Computed values

[TASK] interstitial O near the interface of SiO2 on Si0.5Ge0.5(001) strained to Si, 1.9 Å into the amorphous SiO2 from interface 1, bonded to 2 Si at charge 0 (remark: one site in one model; shallow levels aren't counted): charge state with the lowest formation energy at every Fermi level in the Si0.5Ge0.5 gap = 0.00 e